Calculations on BaNpO4(OH)·H2O (P-1, #2) with r2SCAN with spin–orbit coupling (remark: The undoped crystal's own electrons and holes change the coefficient by 10 μV/K or more up to 10¹⁹ per cm³ at 900 K, and the second set's often at heavier doping and lower temperature too. Those values, of which some even have their sign reversed, hang on the gap, and on giving electrons and holes the same relaxation time. r2SCAN usually makes a gap too narrow. HSE06 gives these bands a gap of 3.18 eV; The electrons are so heavy that they may hop rather than move in bands, which the calculation assumes) yield a S (undoped, τ ∝ 1/DOS, 900 K) of 779 μV/K.

Calculations on V3Ru2Pt3 (Immm, #71) with r2SCAN with spin–orbit coupling yield a magnetic anisotropy energy density of 0.50 MJ/m³ and a magnetic anisotropy energy (MAE) of 0.35 meV per magnetic atom.

Calculations on Mn_Mo in α-dibismuth trimolybdenum dodecaoxide (lattice site 4e (0.26, 0.13, 0.8), growth environment where the defect forms most readily) with r2SCAN with HSE06 band edges yield a formation energy ΔE_f with the Fermi level at the center of the bandgap of 2.21 eV.

Calculations on Rb3Mn2Cl2F5 (I4/mmm, #139) with r2SCAN with spin–orbit coupling yield a magnetic anisotropy energy density of -0.028 MJ/m³ and a magnetic anisotropy energy (MAE) of -0.020 meV per magnetic atom.

With HSE06 with spin–orbit coupling, we obtain for CB electrons in MoCr2Si6 (C222, #21) a thermopower at 600 K for a doping level of 1e+18 cm⁻³ of -677 μV/K, a thermopower at 600 K for a doping level of 1e+19 cm⁻³ of -479 μV/K, a thermopower at 600 K for a doping level of 1e+20 cm⁻³ of -289 μV/K and a thermopower at 600 K for a doping level of 1e+21 cm⁻³ of -140 μV/K.

With DFT (r2SCAN), we obtain for SrAuIn2 (Cmcm, #63) an Au quadrupolar coupling constant C_Q (absolute value) of 87.9 MHz and a maximum gold nuclear quadrupole resonance (NQR) frequency of 44.1 MHz.

With hybrid DFT (HSE06), we obtain for Cr_Al in Al–Hf–O glass (25 at.% Al, 12.5 at.% Hf and 62.5 at.% O) (mean of the individual site values) (remark: this method failed its lab check; a learned potential made the glass) a (+3/+2) thermodynamic transition level above the valence band edge of 0.66 eV and a (+3/+2) thermodynamic transition level below the conduction band edge of 5.07 eV.

With HSEsol, we obtain for NaCl-type lithium iodide a TO(Γ) frequency of 143 1/cm. As measured, LiI (Fm-3m) has a zone-centre TO phonon of 144 cm⁻¹ (NaCl structure).

Calculations on SrAl2TeO6 (C2/c, #15) with DFT (r2SCAN) yield a polaron mass for electrons of 8.1 m_0.

Calculations on electrons in BaAgVS4 (P21/m) with HSE06 with spin–orbit coupling yield a thermopower at 300 K for a doping level of 1e+18 cm⁻³ of -594 μV/K, a thermopower at 300 K for a doping level of 1e+19 cm⁻³ of -397 μV/K, a thermopower at 300 K for a doping level of 1e+20 cm⁻³ of -214 μV/K and a thermopower at 300 K for a doping level of 1e+21 cm⁻³ of -87 μV/K.

Calculations on p-type carriers in kyawthuite (bismuth antimonate) with HSE06 with spin–orbit coupling yield a peak thermoelectric power factor per relaxation time at 300 K of 26 ×10¹⁰ W/(m K² s), a peak thermoelectric power factor per relaxation time at 600 K of 35 ×10¹⁰ W/(m K² s) and a peak thermoelectric power factor per relaxation time at 900 K of 38 ×10¹⁰ W/(m K² s).

With DFT (r2SCAN), we obtain for SrYMnS4 (P-1, #2) a hole mass m_h at 11 degrees from [011] of 1.7 m_0, a hole mass m_h at 6 degrees from [110] of 3.8 m_0 and a hole mass m_h at 15 degrees from [1−11] of 8.7 m_0.